Computed values

Calculations on RbSbO3 (R-3) with r2SCAN+rVV10 yield a ρ of 5.19 g/cm³, a ΔE vs. competing phases of -47 meV atom⁻¹ and an atomization energy per atom of 4.23 eV per atom.